First-principles data

Crystal & Space group & System & Functional & Remark & Result \\
\hline
hydroxylated m-HfO$_2$(001) with 7.6 bridging OH/nm² & - & band of the symmetric C-H stretch of CH3 bonded to Si (3 modes per cell) at the reacting site after the step O-H* + SiMe3(NMe2) → O-SiMe3* + HNMe2, 1.1 nm² per periodic cell & r2SCAN+rVV10 & such values missed their lab check in r2SCAN+rVV10; the product may have lower forms & intensity-weighted ⟨ν̃_harm⟩ 3006 cm⁻¹; fundamental frequency in the Morse oscillator model 2879 cm⁻¹; harmonic wavenumber after deuteration (H → D) 2160 cm⁻¹ \\
polar o-Hf$_{0.5}$Zr$_{0.5}$O$_2$ with 6.25% of the cations replaced by Si & - & coherent with the (001) plane of the polar phase at -1% biaxial strain, in its own most stable orientation, one SQS supercell (Hf$_{15}$Zr$_{15}$Si$_2$O$_{64}$) & GGA-PBEsol & not checked against measurements; the monoclinic phase is strongly distorted & energy with respect to the monoclinic-phase film 31.6 meV per formula unit \\
N diffusing outward at the Ta(110) surface & - & initial state: most stable subsurface site down to 2.15 Å, final state: most stable surface site, 1.6 N atoms nm⁻² & RPBE on rescaled rev-vdW-DF2 geometries & - & overall classical barrier height (ZPE excluded) 0.70 eV \\
tetragonal Al$_2$Cu & I4/mcm & random substitution of copper by aluminum, defect-to-lattice-site ratio 11.9:100, corresponding to 36% of the copper positions & GGA-PBEsol & - & r.m.s. atomic displacement √⟨u²⟩ relative to the lattice sites 0.16 Å; largest principal strain against the perfect crystal at equal volume (in any cell, uncertain by up to 2 points) 1.0 % \\
ferroelectric orthorhombic (Pca2_1) ZrO$_2$ with 1.56% uncompensated oxygen vacancies (per O site) & - & +2% biaxially strained single-domain (111) film, Zr$_{32}$O$_{63}$ cell, axes 1 and 3 along the long axis and the fluorite-referenced polarization, respectively & LDA & not checked against measurements & effective thin-film piezoelectric coefficient d$_{33}$,f (substrate-clamped, along the surface normal) -0.49 pm/V \\
F-43m GaAs with [C_As] = 1.4×10²¹ cm⁻³ (6.25% of As sites) & - & periodically repeated neutral dopants, lattice constants fixed at the undoped r2SCAN values, no SOC & r²SCAN & the same calculation in HSE06 missed its lab check & band-filling shift of the absorption edge for as many holes in the rigid bands of the dopant-free host 0.641 eV; optical effective mass m*$_{opt}$ (undoped host, rigid bands, same hole concentration) 0.435 m0; unscreened plasma frequency ħω_p (rigid-band model of the undoped host, same hole density) 2.09 eV \\
gaseous Ni(C2H4) & - & name: (ethylene)nickel & ωB97M-V//ωB97X-D3(BJ) & - & energy of the relaxed cation relative to the cation at the neutral geometry -0.27 eV \\
H adsorbed on clean Cu(110), coverage 16.7 nm⁻² & - & 0.72 nm² slab cell & RPBE//r2SCAN+rVV10 & a rebuilt layer, which a real surface needn't reach; r2SCAN+rVV10 missed its lab check on level shifts & work function 4.37 eV; Δφ vs. the unmodified surface 0.07 eV \\